r²SCAN gives the V_P^0 defect (site 2 of 6) in TaNbP2 (space group Cm, no. 8) (36-atom supercell, elemental reference states) an E_form of 4.46 eV.
PBE predicts that a slab cut parallel to the (0001) plane of NbSi2 (niobium disilicide) (thickness ≈ 9 Å) has an electronic density of states near the Fermi level (within about 0.2 eV) of 0.768 states/eV per atom.
PBEsol predicts that a slab cut parallel to the (100) plane of FeCoNi (thickness ≈ 12 Å, indexed as {0001} in the underlying hexagonal cell, Pt substituted for the outermost Co) has an electron work function of 5.23 eV.
HSE06@PBE gives the (11-20) surface plane of Rb2PdC2 (space group P-3m1, no. 164) (10.7 Å thick layer) an ionization potential of 3.19 eV.
PBEsol gives the V_Al^0 defect in ThAl3 (space group P63/mmc, no. 194) (Th-rich limit, 24-atom supercell) an E_form of 1.04 eV.
PBE predicts that TiVO4 (space group I-4m2, no. 119) has an electronic density of states near the Fermi level (within about 0.2 eV) of 0.538 states/eV per atom, a spin polarization near E_F of 97.90 % and a largest local magnetic moment (spin contribution) of 0.808 μ_B.
PBE predicts that Zn3As2P4 (space group P-43m) has a volume per atom of 20.9 A^3/atom.
LDA gives TiPBr (space group P3m1, no. 156) (remark: doubtful) an electron band mass of 1.13 m0.
r²SCAN predicts that cubic potassium hexachlorostannate (space group Fm-3m, no. 225) (remark: doubtful: it includes the strain energy of another functional's geometry) has a formation enthalpy of -1.72 eV/atom. In the lab, K2SnCl6 (Fm-3m) shows a formation enthalpy of -1477 kJ/mol (298 K).
HSE06 gives the (010) surface plane of GeSiN2O (space group Cm, no. 8) (7.5 Å thick layer) a calculated band gap of 2.90 eV.
WC predicts that the (001) surface plane of B1 lanthanum phosphide (12.1 Å thick layer) (remark: doubtful) has an electronic density of states near the Fermi level (within about 0.2 eV) of 0.052 states/eV per atom.
r²SCAN predicts that the (11-20) surface plane of GaAlAsSb (space group P3m1, no. 156) (8.4 Å thick layer) has an ionization potential of 5.25 eV.
PBEsol predicts that the (100) surface plane of matlockite PbFCl (8.1 Å thick layer) has an ionization potential of 6.72 eV.
r²SCAN predicts that the Bi_Ti defect (site 1 of 2) in WTi3O8 (space group Cmmm, no. 65) (site fraction 1/6) has an electronic density of states near the Fermi level (within about 0.4 eV) of 0.239 states/eV per atom, a spin polarization near E_F of 61.18 %, a net spin magnetic moment per cell of 2.974 μ_B and a largest local magnetic moment (spin contribution) of 0.401 μ_B.
LDA gives a slab cut parallel to the (10-10) plane of MnSb (manganese antimonide) (around 10 angstroms thick, outermost antimony swapped out for bismuth) an electron work function of 4.42 eV.
PBEsol predicts that the (101) surface plane of Fe2B (diiron boride) (space group I4/mcm, no. 140) (8.0 Å thick layer) has a surface energy of 3.16 J m⁻².
PBEsol predicts that the (010) surface plane of C54-titanium disilicide (10.2 Å thick layer) has an electronic density of states near the Fermi level (within about 0.2 eV) of 0.567 states/eV per atom.
PBEsol gives the Th_Ru^0 defect in ThRu2 (space group I41/amd, no. 141) (24-atom supercell at +1% (001) epitaxial strain) (remark: doubtful: the result may have an error that comes from the set-up or the analysis) an average nearest-neighbor outward relaxation at the defect site of 0.005 Å.
PBE predicts that a slab cut parallel to the (11-20) plane of ZrWC2 (slab thickness of about 9 Å, indexed in the ordered cell, W atoms nearest the surface replaced with Ta) has an electron work function of 3.67 eV.
r²SCAN gives Cd substituting for In (site 2 of 3) in Th3In5 (space group Cmcm) (1 in 20) an electronic density of states near the Fermi level (within about 0.4 eV) of 0.501 states/eV per atom.
PBE+D3 gives Rb2GeS3 (space group C2/m) a calculated width of the largest electronic gap close to E_F of 2.143 eV and a calculated ε(lowest unoccupied) − ε(highest occupied) of 2.143 eV.
PBE+D3(BJ) gives CrB-type CaSi (space group Cmcm) an electronic density of states near the Fermi level (within about 0.2 eV) of 0.439 states/eV per atom.
LDA predicts that the Ag_Cu defect in Li2CuO2 (lithium cuprate) (space group C2/m, no. 12) (site fraction 1/5) (remark: doubtful) has an electronic density of states near the Fermi level (within about 0.4 eV) of 0.434 states/eV per atom.
PET-OMat-S (machine-learned potential) gives the (100) surface plane of HfTiCu2Ge2 (space group I4mm, no. 107) (7.4 Å thick layer) a surface energy of 1.86 J m⁻².